According to r2SCAN+rVV10, a 3-atom Cu cluster on bare C54-TiSi2(001) (lowest form found, including any reaction with the surface) (remark: this method missed its lab check; may include a change of the surface itself; it reacts with the surface, and a lower structure may well be missing; the thin slab distorts; the surface is metastable, as it has a lower form) has an energy per atom to break the cluster up completely into isolated adatoms on the surface of -0.37 eV, a per-atom energy with the bulk metal as zero of -0.55 eV and a binding energy per atom relative to free atoms (positive = bound) of 4.69 eV.

According to DFT-PBEsol, beryllium impurity at the CSL Σ3 (111)[11̄0] symmetric tilt boundary in face-centred cubic copper (areal solute density 1/0.66 nm⁻²) (remark: only its sign in r2SCAN was checked against measurements) has a ΔW_sep per solute atom (Rice-Wang), as-cleaved solute site, negative for embrittlement of 0.12 eV.

According to r2SCAN ΔSCF, an As substitutional on N complexed with an interstitial Li atom in Ga1 N1 (charge +1, atom: As with 4 Ga at 2.26 to 2.28 Å and 1 Li at 2.56 Å, part of the defect) (remark: such values missed their lab check) has an As 3d core-level binding energy shift relative to substitutional As on the Ga site in charge state +2 of -4.57 eV, an initial-state component of the As 3d XPS chemical shift, referenced to arsenic substituting for gallium in the +2 charge state of -4.64 eV and a final-state component of the As 3d CLS (vs. As_Ga with q = +2) of 0.07 eV.

According to DFT-PBEsol, the step running along the [1̄21̄0] direction on the (101̄0) facet of Co (#194) (vicinal surface: (202̄1), unreconstructed, step height: one layer, terrace width: 7.9 Å, terrace termination: short d12, edge termination: 2nd lowest PBEsol energy, min. CN: 6 (Co)) has a relaxation-induced lowering of the step energy E_step per repeat unit along the edge of 126 meV, a number of extra broken bonds per step period relative to the terraces (2.92 Å cutoff) of 3, a periodicity L along the step direction of 2.45 Å and a step height of 2.13 Å.